DFT results

phonons alone in PBEsol, at 300 K run on B2Cr2Si in Cmmm finished: electronic mean free path ℓ at T = 300 K = 12.0 nm
the Boltzmann equation for a metal (on r2SCAN's electron-phonon coupling, with PBEsol's spin-orbit correction) run on Mo3Re3Tc2Zr4 in P4/mmm finished: electronic mean free path ℓ at T = 300 K = 8.1 nm, phonon-limited electrical resistivity at 300 K = 19.15 μΩ·cm, r2SCAN square-wire resistivity ρ (w = 8 nm, T = 300 K, any SOC correction included) = 27.0 μΩ·cm, τ_Drude (300 K, r2SCAN, SOC-corrected where applicable) = 11.6 fs, maximum-to-minimum directional resistivity ratio from r2SCAN with any spin-orbit coupling correction = 2.71, ρ_ph(300 K) along the best-conducting direction (r2SCAN, SOC-corrected where applicable) = 15.12 μΩ·cm
phonons alone in PBEsol, at 300 K run on B4GeNTi4 in P63/mmc finished: electronic mean free path ℓ at T = 300 K = 5.6 nm
phonons alone in r2SCAN, at 300 K run on GeHfIr4Sb3Ti3 in R3m finished: electronic mean free path ℓ at T = 300 K = 2.0 nm
phonons alone in PBEsol, at 300 K run on Be2MoNb4Si in I4/mcm finished: electronic mean free path ℓ at T = 300 K = 3.4 nm
phonons alone in PBEsol, at 300 K run on V2Au3N in P-3m1 finished: electronic mean free path ℓ at T = 300 K = 13.1 nm
the Boltzmann equation for a metal (on r2SCAN's electron-phonon coupling, with PBEsol's spin-orbit correction) run on CaLaPt in P4/mmm finished: electronic mean free path ℓ at T = 300 K = 8.7 nm, phonon-limited electrical resistivity at 300 K = 28.02 μΩ·cm, r2SCAN square-wire resistivity ρ (w = 8 nm, T = 300 K, any SOC correction included) = 36.3 μΩ·cm, τ_Drude (300 K, r2SCAN, SOC-corrected where applicable) = 13.8 fs, maximum-to-minimum directional resistivity ratio from r2SCAN with any spin-orbit coupling correction = 2.89, ρ_ph(300 K) along the best-conducting direction (r2SCAN, SOC-corrected where applicable) = 21.91 μΩ·cm
phonons alone in PBEsol, at 300 K run on NNa2Sr2 in P-3m1 finished: electronic mean free path ℓ at T = 300 K = 20.8 nm
phonons alone in PBEsol, at 300 K run on CHf2Tl in P63/mmc finished: electronic mean free path ℓ at T = 300 K = 18.8 nm
phonons alone in PBEsol, at 300 K run on InNi2P in Pmmn finished: electronic mean free path ℓ at T = 300 K = 6.3 nm
phonons alone in PBEsol, at 300 K run on Mg10N in R-3m finished: electronic mean free path ℓ at T = 300 K = 17.3 nm
phonons alone in PBEsol, at 300 K run on CsPt9CuSiAs2 in Amm2 finished: electronic mean free path ℓ at T = 300 K = 6.5 nm